DFT results

Crystal & Space group & Theory & Incompressibility [GPa] \\
\hline
Sr2Ca3Bi2O2 & P-4m2 & MACE-MPA-0 (machine-learned potential) & 44 \\
hexagonal NbHfN₂ & No. 194 & PBEsol & 305 \\
tetragonal InTi & No. 123 & PET-OMAD-S (machine-learned potential) & 98 \\
orthorhombic In₃Mo₂Sb & No. 42 & HSE06 & 102 \\